{"compound": "GaB2N3", "space_group": "#44", "system": "-1.6% biaxial strain parallel to (001)", "method": "DFT-PBEsol", "strain energy [meV/atom]": 7.329, "mean biaxial stress (tension positive) [GPa]": -9.854}
{"compound": "strontium tin oxide (SrSnO3)", "space_group": "#74", "system": "-4.5% biaxial strain parallel to (001)", "method": "DFT-PBEsol", "strain energy [meV/atom]": 51.81, "mean biaxial stress (tension positive) [GPa]": -14.61}